First-principles data

PBEsol gives C1 Mo2 N3 Ti2 (R3m, no. 160) an electronic density of states near the Fermi level (within about 0.2 eV) of 0.509 states/eV per atom. rVV10 predicts that Mo3 Te8 Zr1 (Pm, no. 6) has a formation energy from the elements of -0.27 eV per atom.